Simulation summary

formula; space group; system; theory; remark; result
clean (0001) facet of Ru; -; "reaction Hf(MeCp)2Me(OMe) → C14H19HfO* + H* (by C-H scission; Hf(MeCp)2Me(OMe) = methoxo(methyl)bis(methylcyclopentadienyl)hafnium) at a full inhibitor layer of butanal (bound by butanal → C4H7O* + ½ H2; 3.8 per nm²), cell footprint 1.57 nm², gas pressure set to 10 Pa"; transition-state theory on rev-vdW-DF2//r²SCAN+rVV10; "not checked against measurements; the inhibitors move aside, over an unknown barrier; with estimated vibrations"; "activation energy for reaction out of the adsorbed state from the Arrhenius equation at 250 °C 1.50 eV; log10 k_fwd (k_fwd in s⁻¹, adsorbed reactant) at 250 °C -3.9; base-10 logarithm of the reactive sticking coefficient, 250 °C -17.0"
Dy2O3; Ia-3; B on O's site; HSE; "the host's gap may be too narrow; 4f levels left out"; "(0/1-) acceptor level above the valence band 4.33 eV; (0/1-) acceptor level below the conduction band 1.14 eV"
TiAl3; I4/mmm; N migration by the interstitial mechanism; r²SCAN; not checked against measurements; "Em (3D diffusion, without ZPE) 1.77 eV; zero-point-corrected energy barrier to three-dimensional migration 1.75 eV"
alpha-quartz SiO₂; -; carbon-on-oxygen substitution adjacent to an arsenic-on-silicon substitution, charge 0, spin 1/2, about C1 symmetry, nucleus: As with 2 O at 1.79 to 1.80 Å and 1 C at 1.89 Å, part of the defect, 1.89 Å from the atom with the most spin; DD-PBE0 on HSE06 geometries; -; "eQV_zz/h at the ⁷⁵As nucleus -315 MHz; spin-up minus spin-down electron count in the atom's Voronoi cell 0.016 electrons"
NiSi (nickel silicide); Pnma; In dissolved, element-rich limits at μi = μi(pure element) or where a vacancy formation energy reaches zero, other compounds neglected; PBEsol on r²SCAN geometries; not checked against measurements; "Ni-rich equilibrium activation enthalpy of interstitial diffusion, with its most stable site as the zero of energy 5.21 eV; Si-rich equilibrium activation enthalpy of interstitial diffusion, with its most stable site as the zero of energy 4.03 eV"
gaseous InF3(NH2Me); -; -; PBE0-D3(BJ); -; "In-F bond distance, center to ligand 1.950 angstrom; In-N bond distance, center to ligand 2.256 angstrom; central In atomic charge from intrinsic atomic orbitals 1.60 e; q(In) of the central atom from Bader analysis 2.04 e"
dissociative electron attachment to gas-phase MgCl(SH) yielding Mg(SH)⁻ + Cl; -; -; PBE0-D3(BJ)//ωB97X-D3(BJ); not checked against measurements; thermochemical onset at 0 K 3.27 eV
[NbO(H₃SiO₄)(OH)₂(H₂O)₂] in aqueous solution; -; "octahedral, singlet, ligand bound by 1 O, protonated at O ×3; ligand, in any protonation state: silicate"; ωB97M-V/SMD//B3LYP-D4 with 12 explicit outer waters; -; summed IAO partial charge of the outer waters 0.27 e
amorphous In-Zn oxide (In:Zn = 1:1); -; "O atom (bonded to 2 In and 1 Zn; 3.47 Å from the defect) at an O vacancy holding one H (charge -1; as H on metal; the missing O was bonded to 2 In and 1 Zn; nearest metals In at 1.9 Å, Zn at 2.1 Å, In at 2.2 Å, In at 3.2 Å and Zn at 3.6 Å)"; r²SCAN; "not checked against measurements; a learned potential made the glass; the structure isn't a minimum in HSE06; it may ionize in a larger cell; metals trap two of the electrons, and in HSE06 such forms are almost never as stable as charge +1; without the cell's charged background, about 0.2 eV higher per unit of positive charge; with the core hole its sign may differ"; "O 1s BE shift (initial state only) vs. mean O BE of the defect-free film -0.57 eV; O 1s BE shift (initial state only, same atom, defective minus pristine) -0.26 eV"
AlN(0001), with NH2 on three in four of the top Al atoms and NH3 on the rest; -; reaction N-H* + MoCl5 → N-MoCl4* + HCl, 1.00 nm² cell; HSE06-D3(BJ)//r²SCAN+rVV10; "not checked against measurements; other bonds change too; the polar slab has an unscreened field"; "ΔE, separated reactants → adsorbed products -2.67 eV; reaction energy from the separated reactants to the separated products -2.24 eV; energy of desorption of the volatile product 0.43 eV"
a-HfO₂ with a surface OH coverage of 6.7 per nm²; -; "reaction [C4H9S]* + HfCl4 → Cl* + [C4H9S]HfCl3 at a full inhibitor layer of butanethiol (bound by BuSH + OH* → C4H9S* + H2O; 3.3 per nm²), cell footprint 1.19 nm², gas pressure set to 10 Pa"; transition-state theory on optB88-vdW//r²SCAN+rVV10; "not checked against measurements; from a constrained structure, not a true saddle; one patch of a glass that a learned potential made; the products lie above the transition state; with estimated vibrations"; "log10 of the site-normalized net reaction rate in s⁻¹ at 150 °C, with competing channels neglected -2.9; log10 of the site-normalized net reaction rate in s⁻¹ at 250 °C, with competing channels neglected 1.3; log10 of the site-normalized net reaction rate in s⁻¹ at 350 °C, with competing channels neglected 2.1"
bare, step-free C11b MoSi₂(001) surface with Si as the terminating layer; -; cleaved so that the top layer lies 1.33 Å above the next layer, (Si), 1×1 cell; r²SCAN; -; relaxation of the surface layer spacing d12 (positive if it expands) -2.1 %
otherwise H-covered 4H-SiC(000-1); -; "reaction SiHCl(g) → SiHCl* (addition to dangling bonds; the Si atom bridges the two sites) at two neighbouring top atoms (bare C and bare C), 0.98 nm² cell"; RPBE//r²SCAN+rVV10; not checked against measurements; reaction energy from separated reactants to product -4.01 eV
thermal ALD of PtSi on Si-terminated PtSi(011) (axes b < a < c) from Pt(CH3)3Cp, then SiH2I2; -; doses: 10 Pa for 2 s then 100 Pa for 10 s, with 5 s purges; a mean-field microkinetic model on r²SCAN+rVV10//rev-vdW-DF2 (worse than guessing on published processes); "this model missed its lab check; the model has no sink for the precursor's carbon, so any that stays limits growth; some by-products' volatility is assumed; no growth of PtSi, with solid C favoured; that may be false, as this functional puts deposition too far uphill"; "net GPC (Pt, 300 °C) 0.00 atoms/nm²; net GPC (Si, 300 °C) 0.00 atoms/nm²"
α-MoO₃ (010), clean surface; -; ligand transfer O* + SF4 → O-SF3* + F*, which hands F to a top Mo atom (originally bonded to 6 O), simulation cell with a 1.29 nm² cross-section parallel to the surface; rev-vdW-DF2//r²SCAN+rVV10; "not checked against measurements; a lower path may exist; the slab may be too thin"; "Ea from the adsorbed state 0.67 eV; transition-state energy vs. reactants at infinite separation 0.44 eV; reverse barrier 0.05 eV; overall barrier (largest rise from any state to a later one) 0.67 eV"
the gas-phase dissociative ionization e⁻ + FeCl2(CO) → FeCl2⁺ + CO + 2 e⁻; -; -; ωB97M-V//ωB97X-D3(BJ); not checked against measurements; thermochemical onset at 0 K 10.85 eV